{"formula": "amorphous SiO₂ surface with OH at an areal density of 4.1 nm⁻²", "case": "Si atom (in a molecule with no bond to the surface; bonded to H and 3 N) of intact adsorbed SiH(NMe2)3, at a coverage of 0.69/nm²", "xc": "r²SCAN on r²SCAN+rVV10 geometries", "remark": "one small patch, and a learned potential made the glass; the surface is metastable, as it has a lower form", "Si Bader charge (ground state) [e]": 2.97, "Bader charge of Si with the core hole (hole charge included) [e]": 2.72, "Bader electrons gained by the adsorbate upon core-hole creation (overestimates the charge transfer)": 0.08}
{"formula": "β-Si₃N₄(0001) surface with 6.0 NH₂ and 6.0 NH groups per nm²", "case": "Si atom (in Cl2Si; bonded to 2 Cl, and to 2 N of the surface) of the adsorbed product of the step N-H* + N-SiCl3* → (N)2SiCl2* + HCl (earlier: SiCl4 binds at N-H and loses Cl as HCl), at a coverage of 0.67/nm²", "xc": "r²SCAN on r²SCAN+rVV10 geometries", "remark": "the product may have lower forms", "Si Bader charge (ground state) [e]": 2.98, "Bader charge of Si with the core hole (hole charge included) [e]": 2.68, "Bader electrons gained by the adsorbate upon core-hole creation (overestimates the charge transfer)": 0.66}
{"formula": "Si(100)-(2×1), with one Cl on each dimer atom", "case": "surface Si atom (bonded to 3 Si, and to C of the adsorbate; 1.9 Å below the adsorbate-free surface's top heavy atom) beside reacted AlMe2(OiPr) (split into C4H10AlClO (with Cl from the slab, with no bond to the surface) and CH3 (on Si)), coverage 0.85 per nm²", "xc": "r²SCAN on r²SCAN+rVV10 geometries", "remark": "other products may be lower", "Si Bader charge (ground state) [e]": 0.92, "Bader charge of Si with the core hole (hole charge included) [e]": -0.65}
{"formula": "4H-SiC", "sg": "P63mc", "case": "interstitial H, 4H polytype, charge -1, atom: Si with 1 H at 1.79 Å and 4 C at 1.89 to 1.96 Å, 1.8 Å from the defect", "xc": "DFT (r2SCAN)", "net Bader charge on Si in the ground state [e]": 2.73, "shift in the QTAIM atomic charge of Si from its value in the defect-free crystal [e]": 0.00}